compound & space group & system & method & remark & result \\
\hline
clean Si(001)-(2×1) under +3.0% biaxial strain & - & reaction In (adatom) + Si (top layer) → In (top layer) + Si (adatom) (an adatom's exchange into the top layer), surface supercell of 2.51 nm² & transition-state theory on r2SCAN+rVV10 & not checked against measurements; a bare dimer is flat rather than buckled in some state; a structure isn't fully relaxed; its electronic state is in doubt; on this stretched face a flat dimer may be lower & log10 of the rate constant in s⁻¹ at 400 °C 0.7; log10 of the rate constant in s⁻¹ at 600 °C 3.5; log10 of the rate constant in s⁻¹ at 800 °C 5.2; log10 of the rate constant in s⁻¹ at 1000 °C 6.4 \\
baddeleyite (zirconium oxide) & - & lanthanum–titanium complex (La$_{Zr}$–Ti$_{Zr}$), charge -2, spin 1/2, about C1 symmetry, nucleus: Zr with 7 O at 2.05 to 2.32 Å, 3.55 Å from the atom with the most spin & PBEsol on HSE06 geometries & hardly checked against measurements for such a metal; the isotropic part is numerically unsure by about 3 MHz; the isotropic part lacks core polarization & ⁹¹Zr isotropic hyperfine coupling constant -4.13 MHz \\
reaction Ni(iPr-dad)2(g) → Ni(s) + 2 CH3CHCH2(g) + 2 CH3CN(g) + 2 C2H4(g) + 2 HCN(g) + 2 H2(g) & - & iPr-dad: 1,4-diisopropyl-1,4-diazabutadiene & r2SCAN+rVV10//rev-vdW-DF2 & this method missed its lab check, putting depositions too far uphill & ΔE$_{el}$ for the reaction 8.52 eV; Gibbs free energy of reaction at 200 °C and 1 bar partial pressure of each gas 0.33 eV; Gibbs free energy of reaction at 300 °C and 1 bar partial pressure of each gas -1.15 eV; Gibbs free energy of reaction at 400 °C and 1 bar partial pressure of each gas -2.63 eV \\
Ir_5 cluster on fluorinated α-Al$_{2}$O$_{3}$(0001) (15.3 bridging F/nm²) & - & before reaction with the surface & DFT (PBEsol) & the same calculation in r2SCAN+rVV10 missed its lab check; the flat form isn't level & energy difference between heaped or upright and flat-lying structures (former minus latter) -0.26 eV \\
Ta & Im-3m & Nb migration by the vacancy mechanism, path: the lowest for long-range travel, on Ta's site, paired with a vacancy of Ta & DFT (r2SCAN) & - & activation energy for migration 0.79 eV \\
polar orthorhombic (Pca21) Hf0.75Zr0.25O2 with Ti on 3.12% of the cation sites & - & stress-free, one quasi-random Hf23Zr8TiO64 cell & r2SCAN+rVV10 & - & average effective coordination number of O 3.4; average length of bonds to O 2.129 Å \\
bare Cu(100) substrate & - & ordered monolayer of the alcohol C8H18O (R-OH → RO* + ½ H2, R = octyl), molecules packed at 3.94 per nm², 1 to a cell & rev-vdW-DF2 & this kind of calculation missed its lab check; such changes were mostly too negative & work function shift ΔΦ on coating -1.52 eV \\
m-hafnium dioxide & - & aluminum–tungsten complex (Al$_{Hf}$–W$_{Hf}$), lowest formation energy configuration for each q & hybrid DFT (HSE06) & not checked against measurements & ΔE$_{f}$ (q = +1, E$_{F}$ = E$_{VBM}$) at a hydrostatic volume change ΔV/V$_{0}$ = -1.5% -190 meV; ΔE$_{f}$ (q = +1, E$_{F}$ = E$_{VBM}$) at a hydrostatic volume change ΔV/V$_{0}$ = +1.5% 166 meV; formation enthalpy change of the defect in charge state +1 with -2% equibiaxial strain in the (001) plane, Fermi energy at the valence-band edge -728 meV; formation enthalpy change of the defect in charge state +1 with +2% equibiaxial strain in the (001) plane, Fermi energy at the valence-band edge 460 meV; change in defect formation energy at -1% strain under uniaxial stress along [100], charge state +1, Fermi level at the VBM -105 meV; change in defect formation energy at +1% strain under uniaxial stress along [100], charge state +1, Fermi level at the VBM 106 meV \\
hafnon (hafnium orthosilicate) & - & nitrogen–nitrogen complex (N$_{O}$–N$_{O}$), charge +1, spin 1/2, about C1 symmetry, nucleus: Hf with 7 O at 2.09 to 2.28 Å and 1 N at 2.39 Å, 3.27 Å from the atom with the most spin & r2SCAN on HSE06 geometries & a lower, rearranged state exists & site spin magnetisation (Voronoi-cell integration) 0.028 electrons \\
amorphous form of Ga$_{2}$O$_{3}$ & - & O atom (neighbours Ga at 1.88 Å (which has 4 O), Ga at 1.93 Å (4 O), Ga at 1.94 Å (5 O); 2.36 Å from the defect) at an O vacancy (charge 0; the missing O was bonded to 3 Ga; nearest metals Ga at 1.5 Å, Ga at 1.6 Å, Ga at 2.1 Å, Ga at 3.2 Å and Ga at 3.4 Å), broadened by 1 eV, energy scale aligned to the experimental peak of ZnO & r2SCAN with a full core hole & not checked against measurements; a learned potential made the glass & O K-edge XANES peak height (absolute cross section, peak 1 of 4) 0.91 Mb; cross section at the 2nd of 4 maxima in the O K-edge NEXAFS 0.84 Mb; peak absorption cross section σ$_{peak}$ at the oxygen K edge (3rd peak out of 4) 0.92 Mb; σ$_{peak}$ (O K-edge, peak 4 of 4) 0.80 Mb \\
aluminium nitride & - & lithium–zinc complex (Li$_{Al}$–Zn$_{Al}$), charge -1, spin 1, about Cs symmetry, nucleus: Zn with 4 N at 1.98 to 2.04 Å, part of the defect, 3.16 Å from the atom with the most spin & r2SCAN on HSE06 geometries & - & ⁶⁷Zn quadrupolar coupling constant C$_{Q}$ 15.4 MHz; site spin magnetisation (Voronoi-cell integration) 0.028 electrons \\
wurtzite Al0.67Sc0.33N with Y on 16.7% of the cation sites & - & (0001) film at +2% biaxial strain, one quasi-random Al24Sc16Y8N48 cell, lowest unconstrained path found for polarization reversal in 48 formula units & DFT (LDA) & not checked against measurements & energy barrier for polarization reversal 24.0 meV per formula unit \\
amorphous ternary oxide containing indium and gallium in a mole ratio of 1 to 5 & - & O atom (bonded to 3 Ga; 2.54 Å from the defect) at an O vacancy holding two H (charge +2; as one H on metal and a hydroxyl; the missing O was bonded to 3 Ga; nearest metals Ga at 1.9 Å, Ga at 2.2 Å, Ga at 2.3 Å, In at 3.5 Å and Ga at 3.7 Å) & DFT (r2SCAN) & not checked against measurements; a learned potential made the glass; without the cell's charged background, about 0.2 eV higher per unit of positive charge; with the core hole its sign may differ & O 1s binding energy shift without final-state effects, relative to the O average in the defect-free film 0.81 eV; change in the atom's initial-state O 1s binding energy on introducing the defect 0.93 eV \\
the reaction Ta(CH3)2(NH)Cl* → Ta(CH3)(NH)Cl* + CH3* on N-terminated ε-TaN(10-11) & - & - & r2SCAN+rVV10//rev-vdW-DF2 & this method puts whole depositions too far uphill & reaction energy relative to isolated adsorbed species, without coadsorbate interactions -0.63 eV \\
aluminium & Fm$\bar{3}$m, No. 225 & bromine interstitial, most favorable position, Br 4-fold coordinated by Al & DFT (r2SCAN) & - & Br vibrational energy ħω (lowest of three modes, frozen host lattice) 24 meV; intermediate ħω of the three localized Br modes in a rigid host lattice 24 meV; energy of the highest of the three local vibrational modes of Br in a frozen host lattice 24 meV \\
Zn diffusion along the Σ3 (112)[1-10] symmetric tilt grain boundary in fcc Rh & - & - & DFT (PBEsol) & the same calculation in r2SCAN missed its lab check; may depend on the cell's width & activation energy in the easiest direction minus the bulk value -1.17 eV; lowest grain-boundary diffusion activation energy relative to bulk, including the segregation energy -1.30 eV \\